Crystal	Space group	Case	Method	Remark	Result
AcPt3	P6_3/mmc	(0001) surface plane	DFT-r2SCAN	-	r²SCAN adsorption energy of H -1.17 eV; r²SCAN adsorption energy of S -2.209 eV; r2SCAN-calculated ΔΔE_ads(H − S) 1.04 eV
Mg2CdZn2Se5	I-4m2	-	r2SCAN+rVV10	-	heat of formation -1.0 eV/atom
Cu3VO6	Cmc2_1	-	r2SCAN, with HSE06's ε∞	-	highest zone-centre phonon wavenumber with the longitudinal-optical (LO) correction 985 cm^-1
Zr3WN6	Ibca	-	DFT-HSE06	-	theoretical lowest direct bandgap 1.56 eV
Sc6ZnTe2	P-62m	(10-10) surface plane	DFT-r2SCAN	-	adsorption energy of intact H2 (r²SCAN) -0.15 eV
Hf6Co16Si7	Fm-3m	-	DFT-r2SCAN	-	heat of formation -0.6 eV/atom
TlPb2TaO6	C2/m	-	DFT-HSE06	-	average volume per atom 14 Å³/atom
MgAg5Hg2	Pbam	-	DFT-r2SCAN	-	heat of formation -0.1 eV/atom
ZrV3O9	Cc	-	DFT-HSE06	-	average volume per atom 17 Å³/atom
Ti8N5	P-4m2	-	DFT-r2SCAN	-	heat of formation -1.6 eV/atom
Sr7MgMn4Fe4O24	R3m	(12-32) surface plane	DFT-r2SCAN	perhaps lowered by a distortion	surface energy σ 1.1 J/m2
Ca6Ag2Hg	Immm	(111) surface plane	DFT-r2SCAN	-	surface energy σ 0.6 J/m2
Nb4O5	P4_2/nmc	(101) surface plane	DFT-r2SCAN	-	surface energy σ 1.8 J/m2
SrZn2Sb2	P-3m1	-	r2SCAN+rVV10	-	bulk modulus 50 GPa
MgGa2SiN4	I-42m	-	a calculation of effective masses (r2SCAN on HSE06's structure, without spin-orbit coupling)	-	separation ΔE between the top valence band and the next lower band at the hole band edge 0.66 eV
Zr5Ti7O24	Pc	Co_i	r2SCAN, against HSE06's band edges	-	deepest defect level measured from the nearest band edge 2.06 eV